Simulation summary

In experiments on unstrained VPt3 (Cu3Au type, Pm-3m), the saturation moment per atom is 0.0253 μB (atomically ordered). Calculations on Cu3Au-type VPt3 ((001) in-plane biaxial strain of +3%, no out-of-plane cell relaxation) with PBEsol yield a total magnetic moment per atom of 0.3 Bohr magnetons per atom.

With r²SCAN+D3(BJ), we obtain for TiNb3S4Se4 (No. 156) (remark: doubtful) a total magnetic moment per atom of 0.2 Bohr magnetons per atom.

Calculations on PtCoNi6 (No. 25) with LDA yield a total magnetic moment per atom of 0.7 Bohr magnetons per atom.

Calculations on Co4NiPt4Cu (No. 8) (P = 3 GPa) with r²SCAN yield a total magnetic moment per atom of 1.0 Bohr magnetons per atom.

As measured, unstrained CoPt (tetragonal, P4/mmm) has a saturation moment per atom of 1.18 μB (low temperature). Calculations on CoPt (P-3m1) (+1% biaxial strain in the (0001) plane, other dimensions held) with MS0 yield a total magnetic moment per atom of 1.1 Bohr magnetons per atom.

With PBEsol, we obtain for LaMnO3 (No. 12) (remark: not the ground state) a total magnetic moment per atom of 0.0 Bohr magnetons per atom.

Calculations on CoNi2Pd3 (No. 155) with r²SCAN yield a total magnetic moment per atom of 0.8 Bohr magnetons per atom.

With TPSS, we obtain for perovskite FeTiO3 (No. 62) (remark: not the ground state) a total magnetic moment per atom of 0.8 Bohr magnetons per atom.

Calculations on Fe6InSb (No. 123) (under biaxial strain of +3.6% in the (001) plane) with SOGGA11 yield a total magnetic moment per atom of 1.8 Bohr magnetons per atom.

With r²SCAN, we obtain for Sc3Ag3MnSe8 (R-3m) a total magnetic moment per atom of 0.2 Bohr magnetons per atom.

With LDA, we obtain for U2RuC2 (I4/mmm) a total magnetic moment per atom of 0.0 Bohr magnetons per atom.

Calculations on CrPt2 (No. 63) with SOGGA yield a total magnetic moment per atom of 0.8 Bohr magnetons per atom.